Simulation summary

According to r²SCAN, hydrogen interstitial near the heterointerface of an amorphous HfO2 film on amorphous In2O3 (distance to interface 2 = 1.7 Å, in a-In2O3, CN(O) = 1 at q = +1, CN(In) = 2 at q = -1) (remark: one site in one model; shallow levels aren't counted) has a stable charge across the gap of amorphous In2O3 of 1 e.